Calculations on Va_Sc[0] in ScAsS (space group #129) (48-atom simulation cell, with respect to the elemental phases) with SOGGA11 (remark: doubtful: it includes the strain energy of another functional's geometry) yield a defect formation enthalpy ΔH_f of 6.78 eV.
With GGA-PBEsol, we obtain for a neutral Ni vacancy (site 2 of 5) in MoNi14Ge (space group P4/mmm) (32-atom cell, from the pure elements) a defect formation enthalpy ΔH_f of 1.36 eV.
Calculations on S_Se[0] (site 3 of 4) in In5Ga3Se4S4 (space group #1) (32-atom simulation cell, with respect to the elemental phases) with DFT-LDA (remark: doubtful: it includes the strain energy of another functional's geometry) yield a defect formation enthalpy ΔH_f of -0.28 eV.
Calculations on Va_Hg[0] in AgHgF6 (space group #2) (32-atom simulation cell, with respect to the elemental phases) with GGA-PBEsol yield a defect formation enthalpy ΔH_f of 4.88 eV.